Task: estimate the HSE06 on r²SCAN geometries result for c-BN:S (F-43m) with S_N on 1.56% of N sites, 1.3×10²¹ cm⁻³ (neutral dopants on a regular lattice, r2SCAN cell of the dopant-free crystal, SOC off) (remark: this method missed its lab check).
Answer: theoretical bandgap shift upon doping, measured between the host-like band edges -0.199 eV

Task: estimate the PBEsol ΔSCF on r²SCAN+rVV10 geometries result for an N atom (bonded to 2 C and Hf, and to Si of the surface) of intact adsorbed Hf(NEt2)4 on amorphous SiO<sub>2</sub> surface with F at an areal density of 4.1 atoms/nm² (adsorption density 0.69 nm⁻²) (remark: its lab check passed, but had no case like this; one small patch, and a learned potential made the glass; the surface is metastable, as it has a lower form).
Answer: N 1s core-level binding energy (CLBE, from the surface's pre-adsorption vacuum level, aligned to one measured peak) 404.85 eV

Q: What does rev-vdW-DF2 give for the reaction Rh(C2H4)2(acac)* → Rh(CH3C(O)CHC(CH2)O)(C2H4)2* + H* on Rh(111) precovered with 15.9 Zn per nm² (1.57 nm² cell, acac: acetylacetonate) (remark: this method missed its lab check on clean surfaces' barriers; it binds differently on the clean surface)?
A: The change in apparent activation energy relative to the clean surface, both measured from the gas phase is 2.73 eV.

Task: estimate the DD-PBE0 on HSE06 geometries result for a B–C defect pair (B<sub>Si</sub>–C<sub>Si</sub>) in 3C-SiC (3C polytype, charge 0, spin 1/2, about Cs symmetry, nucleus: C with 1 B at 1.64 Å and 3 Si at 1.90 to 1.91 Å, 3.18 Å from the atom with the most spin, mean of 2 alike).
Answer: carbon-13 contact hyperfine coupling 8.31 MHz, ¹³C anisotropic hyperfine parameter b (A∥ = a + 2b) 3.03 MHz and integrated spin magnetization in the atom's Voronoi volume 0.026 electrons

Task: estimate the BEEF-vdW on rev-vdW-DF2 geometries result for an ordered monolayer of the carboxylic acid C12H25NO2 (R-COOH → RCOO* + ½ H2, R = 11-aminoundecyl) on bare Cu(100) (3.94 molecules per nm², 1 per cell) (remark: this kind of calculation missed its lab check; such changes were mostly too negative).
Answer: change in work function after coating (Δφ) -0.38 eV

Task: estimate the r²SCAN+rVV10 result for the etch step *AlF + *N + HF(g) + HF(g) → *AlF-F + *N-H + HF(g) (HF splitting its H-F bond over AlF and N, with a second HF as the proton's relay) on AlN(0001) slab at 75 % F coverage, counted per top-layer Al (initial N–Al bond lengths of 1.91, 1.93, 1.94 and 1.95 Å for one N at the site, 1.00 nm² cell) (remark: other bonds change too; the polar slab has an unscreened field).
Answer: ZPE correction to the reaction energy (separated reactants → separated products) 0.13 eV

Q: What does r²SCAN+rVV10 on rev-vdW-DF2 geometries give for an ordered monolayer of the thiol C4H10S (R-SH → RS* + ½ H2, R = butyl) on bare (0001)-oriented titanium surface (packing density 3.85 molecules/nm², 2 per supercell) (remark: not checked against measurements; r2SCAN+rVV10's magnetism here may be an artefact; without spin, though the layer may be magnetic)?
A: The energy of reaction per attached molecule starting from the unfunctionalised substrate and the gas (negative if downhill) is -3.43 eV.

Q: What does r²SCAN+rVV10//rev-vdW-DF2 give for the reaction Ti(cyclo[CCHCHCHCH])(N(CH3)2)3* → Ti(N(CH3)2)3* + cyclo[CCHCHCHCH]* on Si/Ti-terminated C54-TiSi2(131) (axes a < b < c) (remark: the same calculation in rev-vdW-DF2 missed its lab check; an adsorbate's ring lies on the surface, and has nearly left its metal; the barrier may be too low, as DFT didn't follow the whole path)?
A: The activation energy (E<sub>a</sub>) relative to the adsorbed reactant state is 0.58 eV.